Simulation summary

Calculations on triclinic LiTaTe3O12 (space group No. 1) with DFT (r2SCAN) yield an electrons per atom (filled shells, O 2p) of 5.0 and a band centre from the valence band top (filled shells, O 2p) of -2.26 eV.